Computed values

Ti2V2C3 (space group R3m) by PET-OMAD-S (machine-learned potential) (remark: without LO-TO splitting) -> highest-frequency Γ mode without LO–TO splitting 780 cm^-1
Au2InBS4 (space group I-4, tetragonal) by PET-OMAD-S (machine-learned potential) (remark: without LO-TO splitting) -> highest-frequency Γ mode without LO–TO splitting 596 cm^-1
MgPd2Ag (space group Fm-3m) by HSE06 (remark: without LO-TO splitting) -> highest-frequency Γ mode without LO–TO splitting 235 cm^-1
intermetallic Mn4PtPd2Ni3 (space group P4mm, tetragonal) by MACE-MPA-0 (machine-learned potential) (remark: without LO-TO splitting) -> highest-frequency Γ mode without LO–TO splitting 236 cm^-1